First-principles data

PBEsol run on Ni2CuBe2Si [P-3m1] finished: minimum eigenvalue of the electron-phonon resistivity tensor ρe-ph at 300 K = 7.91 uOhm cm, ratio of the largest to the smallest principal resistivity = 1.43, resistivity due to phonon scattering at 77 K, calculated with Ziman's formula = 1.07 uOhm cm, phonon-limited (1/ρ)(dρ/dT) at T = 300 K = 0.40 % per K, Drude transport lifetime τtr at T = 300 K = 11.5 fs, unscreened plasma energy ħω_p calculated with the PBEsol functional = 6.97 eV
PBEsol run on YThS2 [P4/mmm] finished: minimum eigenvalue of the electron-phonon resistivity tensor ρe-ph at 300 K = 12.19 uOhm cm, ratio of the largest to the smallest principal resistivity = 1.14, line resistivity at 8 nm linewidth and 300 K (square cross-section) = 23.6 uOhm cm
PBEsol run on AuZr2Hf [P42/mmc, tetragonal] finished: minimum eigenvalue of the electron-phonon resistivity tensor ρe-ph at 300 K = 47.15 uOhm cm, ratio of the largest to the smallest principal resistivity = 1.02, resistivity due to phonon scattering at 77 K, calculated with Ziman's formula = 8.66 uOhm cm, phonon-limited (1/ρ)(dρ/dT) at T = 300 K = 0.35 % per K, Drude transport lifetime τtr at T = 300 K = 6.8 fs, unscreened plasma energy ħω_p calculated with the PBEsol functional = 3.87 eV
r2SCAN run on Cu2CaGe2 [I4/mmm, tetragonal] finished: minimum eigenvalue of the electron-phonon resistivity tensor ρe-ph at 300 K = 7.24 uOhm cm, ratio of the largest to the smallest principal resistivity = 1.67, electrical resistivity due to phonon scattering at 77 K, calculated with Ziman's formula and the r2SCAN functional = 1.61 uOhm cm, phonon-limited temperature coefficient of resistivity α (r2SCAN, 300 K) = 0.36 % per K, τ_Drude (300 K, r2SCAN) = 13.8 fs, intraband plasma energy at the r2SCAN level = 5.99 eV
r2SCAN run on CdPd2Sr2 [Immm, orthorhombic] finished: minimum eigenvalue of the electron-phonon resistivity tensor ρe-ph at 300 K = 8.71 uOhm cm, ratio of the largest to the smallest principal resistivity = 1.85, electrical resistivity due to phonon scattering at 77 K, calculated with Ziman's formula and the r2SCAN functional = 2.43 uOhm cm, phonon-limited temperature coefficient of resistivity α (r2SCAN, 300 K) = 0.344 % per K, τ_Drude (300 K, r2SCAN) = 19.1 fs, intraband plasma energy at the r2SCAN level = 4.69 eV
r2SCAN run on Li4IrGe [Immm] finished: minimum eigenvalue of the electron-phonon resistivity tensor ρe-ph at 300 K = 7.28 uOhm cm, ratio of the largest to the smallest principal resistivity = 5.22, electrical resistivity due to phonon scattering at 77 K, calculated with Ziman's formula and the r2SCAN functional = 2.10 uOhm cm, phonon-limited temperature coefficient of resistivity α (r2SCAN, 300 K) = 0.385 % per K, τ_Drude (300 K, r2SCAN) = 13.8 fs, intraband plasma energy at the r2SCAN level = 4.83 eV
r2SCAN run on SnLi [P2/m, monoclinic] finished: minimum eigenvalue of the electron-phonon resistivity tensor ρe-ph at 300 K = 11.29 uOhm cm, ratio of the largest to the smallest principal resistivity = 2.68, electrical resistivity due to phonon scattering at 77 K, calculated with Ziman's formula and the r2SCAN functional = 2.99 uOhm cm, phonon-limited temperature coefficient of resistivity α (r2SCAN, 300 K) = 0.35 % per K, τ_Drude (300 K, r2SCAN) = 7.5 fs, intraband plasma energy at the r2SCAN level = 6.59 eV
PBEsol run on Li6SiAs [P4/mmm, tetragonal] finished: minimum eigenvalue of the electron-phonon resistivity tensor ρe-ph at 300 K = 17.47 uOhm cm, ratio of the largest to the smallest principal resistivity = 1.56, resistivity due to phonon scattering at 77 K, calculated with Ziman's formula = 2.35 uOhm cm, phonon-limited (1/ρ)(dρ/dT) at T = 300 K = 0.40 % per K, Drude transport lifetime τtr at T = 300 K = 16.2 fs, unscreened plasma energy ħω_p calculated with the PBEsol functional = 3.90 eV
PBEsol run on Th2Hg [I4/mcm] finished: minimum eigenvalue of the electron-phonon resistivity tensor ρe-ph at 300 K = 27.79 uOhm cm, ratio of the largest to the smallest principal resistivity = 1.83, resistivity due to phonon scattering at 77 K, calculated with Ziman's formula = 9.07 uOhm cm, phonon-limited (1/ρ)(dρ/dT) at T = 300 K = 0.34 % per K, Drude transport lifetime τtr at T = 300 K = 7.7 fs, unscreened plasma energy ħω_p calculated with the PBEsol functional = 3.99 eV
r2SCAN run on Pt3PdLi4H4 [P4/mmm, tetragonal] finished: minimum eigenvalue of the electron-phonon resistivity tensor ρe-ph at 300 K = 2.42 uOhm cm
PBEsol run on Ba2AcN2 [P-3m1] finished: minimum eigenvalue of the electron-phonon resistivity tensor ρe-ph at 300 K = 76.01 uOhm cm, ratio of the largest to the smallest principal resistivity = 6.41, resistivity due to phonon scattering at 77 K, calculated with Ziman's formula = 14.77 uOhm cm, phonon-limited (1/ρ)(dρ/dT) at T = 300 K = 0.37 % per K, Drude transport lifetime τtr at T = 300 K = 9.6 fs, unscreened plasma energy ħω_p calculated with the PBEsol functional = 2.20 eV
r2SCAN run on ThAsS [P4/nmm, tetragonal] finished: minimum eigenvalue of the electron-phonon resistivity tensor ρe-ph at 300 K = 25.36 uOhm cm, ratio of the largest to the smallest principal resistivity = 6.67, electrical resistivity due to phonon scattering at 77 K, calculated with Ziman's formula and the r2SCAN functional = 7.57 uOhm cm, phonon-limited temperature coefficient of resistivity α (r2SCAN, 300 K) = 0.34 % per K, τ_Drude (300 K, r2SCAN) = 4.9 fs, intraband plasma energy at the r2SCAN level = 5.30 eV
r2SCAN run on GaTi2N MAX phase finished: minimum eigenvalue of the electron-phonon resistivity tensor ρe-ph at 300 K = 21.00 uOhm cm
PBEsol run on HfCu2Si2 [I4/mmm] finished: minimum eigenvalue of the electron-phonon resistivity tensor ρe-ph at 300 K = 22.17 uOhm cm, ratio of the largest to the smallest principal resistivity = 1.41, resistivity due to phonon scattering at 77 K, calculated with Ziman's formula = 4.03 uOhm cm, phonon-limited (1/ρ)(dρ/dT) at T = 300 K = 0.37 % per K, Drude transport lifetime τtr at T = 300 K = 16.8 fs, unscreened plasma energy ħω_p calculated with the PBEsol functional = 3.45 eV
PBEsol run on PbZr2H [I4/mcm, tetragonal] finished: minimum eigenvalue of the electron-phonon resistivity tensor ρe-ph at 300 K = 28.34 uOhm cm, ratio of the largest to the smallest principal resistivity = 3.22, resistivity due to phonon scattering at 77 K, calculated with Ziman's formula = 9.51 uOhm cm, phonon-limited (1/ρ)(dρ/dT) at T = 300 K = 0.36 % per K, Drude transport lifetime τtr at T = 300 K = 8.2 fs, unscreened plasma energy ħω_p calculated with the PBEsol functional = 3.38 eV
PBEsol run on δ-titanium hydride [Fm-3m, cubic] finished: minimum eigenvalue of the electron-phonon resistivity tensor ρe-ph at 300 K = 67.86 uOhm cm, ratio of the largest to the smallest principal resistivity = 1.00, resistivity due to phonon scattering at 77 K, calculated with Ziman's formula = 11.91 uOhm cm, phonon-limited (1/ρ)(dρ/dT) at T = 300 K = 0.37 % per K, Drude transport lifetime τtr at T = 300 K = 8.2 fs, unscreened plasma energy ħω_p calculated with the PBEsol functional = 2.96 eV